{"compound": "bilayer of boron phosphide on MoSSe (S-Mo-Se from the bottom) in AbA Cb stacking", "system": "sites lettered from the bottom, anions in capitals, strained to a common lattice", "method": "LDA", "remark": "not checked against measurements", "energy relative to AbA Ba stacking [meV per unit cell]": -26.76, "interlayer spacing between the facing atomic planes [Å]": 3.267, "electrostatic potential step (vacuum above minus below) [mV]": 909.6, "interlayer shear mode of rigid layers [cm-1]": 30.5, "interlayer breathing mode of rigid layers [cm-1]": 57.8}
{"compound": "bilayer of boron phosphide on WSSe (Se-W-S from the bottom) in AbA Ac stacking", "system": "sites lettered from the bottom, anions in capitals, strained to a common lattice", "method": "optB86b-vdW", "remark": "not checked against measurements; sensitive to the choice of valence shells", "energy relative to AbA Ba stacking [meV per unit cell]": 26.72, "interlayer spacing between the facing atomic planes [Å]": 3.674}